Calculated properties

| formula | system | functional | remark | result |
|---|---|---|---|---|
| bare Ru(0001) | RuO4 adsorbed on a full inhibitor layer of methanesulfonic acid (bound by MeSO3H → CH3SO3* + ½ H2; 5.7 per nm²), 1.57 nm² cell | transition-state theory on r2SCAN+rVV10 | not checked against measurements; each molecule is taken to wait as the bound ion; the adsorbed precursor is ionized, so this holds only at about one per cell; with estimated vibrations | Arrhenius E$_a$ for molecular desorption at 250 °C 1.52 eV; log10 A (s⁻¹), molecular desorption, 250 °C 15.4; 150 °C rate constant for desorption as the intact molecule, as log10(k/s⁻¹) -2.7; 250 °C rate constant for desorption as the intact molecule, as log10(k/s⁻¹) 0.8; 350 °C rate constant for desorption as the intact molecule, as log10(k/s⁻¹) 3.1 |
| clean platinum (111) surface | butanethiol adsorbed, surface cell area 1.07 nm² | transition-state theory on optB88-vdW//r2SCAN+rVV10 | not checked against measurements; its electronic state is in doubt | Arrhenius E$_a$ for molecular desorption at 250 °C 1.66 eV; 150 °C rate constant for desorption as the intact molecule, as log10(k/s⁻¹) -1.9; 250 °C rate constant for desorption as the intact molecule, as log10(k/s⁻¹) 2.0; 350 °C rate constant for desorption as the intact molecule, as log10(k/s⁻¹) 4.5; 450 °C rate constant for desorption as the intact molecule, as log10(k/s⁻¹) 6.3 |
| amorphous Al2O3 with 7.2 OH per nm² | butanal adsorbed, 1.11 nm² cell | transition-state theory on ωB97M-V//r2SCAN+rVV10 | not checked against measurements; includes a surface proton's move; one patch of a glass that a learned potential made; the slab has a lower form | Arrhenius E$_a$ for molecular desorption at 250 °C 1.08 eV; 150 °C rate constant for desorption as the intact molecule, as log10(k/s⁻¹) 5.0; 250 °C rate constant for desorption as the intact molecule, as log10(k/s⁻¹) 7.5; 350 °C rate constant for desorption as the intact molecule, as log10(k/s⁻¹) 9.2; 450 °C rate constant for desorption as the intact molecule, as log10(k/s⁻¹) 10.4 |
| amorphous SiO2 with 4.1 OH per nm² | MoO2Cl2 adsorbed on a full inhibitor layer of acetic acid (bound by AcOH + OH* → C2H3O2* + H2O; 3.4 per nm²), 1.45 nm² cell | transition-state theory on HSE06-D3(BJ)//r2SCAN+rVV10 | not checked against measurements; one patch of a glass that a learned potential made; the slab has a lower form; with estimated vibrations | Arrhenius E$_a$ for molecular desorption at 400 °C 0.78 eV; 250 °C rate constant for desorption as the intact molecule, as log10(k/s⁻¹) 10.3; 400 °C rate constant for desorption as the intact molecule, as log10(k/s⁻¹) 12.0; 550 °C rate constant for desorption as the intact molecule, as log10(k/s⁻¹) 13.1 |